First-principles data

With LDA (VWN), we obtain for Rh3 Zn1 [P4/mmm] (remark: doubtful) a Fermi velocity averaged over the Fermi surface of 3.060 10⁵ m/s.